Computed values

compound & case & method & remark & result \\
\hline
the reaction CH2CH* → CH2C* + H* on N/Ti-terminated TiN(100) & - & r2SCAN+rVV10//rev-vdW-DF2 & the same calculation in rev-vdW-DF2 missed its lab check & transition-state energy relative to the adsorbed reactant 1.21 eV \\
zinc-blende aluminum phosphide & Co substituting for Al (Co_Al) & hybrid DFT (HSE06) & this method missed its lab check on levels & spectral width of the emission at room temperature (e⁻ capture, initial q = 0) 0.25 eV \\
bare Mo(110) surface & one impact of a neutral 25 eV F atom, impact along the surface normal, target point offset 0.1 Å from the highest Mo, lateral distances 0.10 Å to top Mo and 1.47 Å to subsurface Mo (2.1 Å deep), substrate temperature 0 K & r2SCAN molecular dynamics & not checked against measurements; one trajectory, not a mean & N_broken (slab bonds, final) 0.00 \\
a-Ta2O5 (4.7 OH/nm²) & reaction [C2H3O2]* + Ru(tmm)(CO)3 → [C2H3O2]Ru(tmm)(CO)2* + CO (Ru(tmm)(CO)3 = tricarbonyl(trimethylenemethane)ruthenium) at a full inhibitor layer of acetic acid (bound by AcOH + OH* → C2H3O2* + H2O; 3.9 per nm²), less one molecule per cell,, A = 1.27 nm² per cell & ωB97M-V//r2SCAN+rVV10 & not checked against measurements; one patch of a glass that a learned potential made; the slab has a lower form & ΔE, separated reactants → adsorbed products 0.08 eV; reaction energy from the separated reactants to the separated products 0.32 eV \\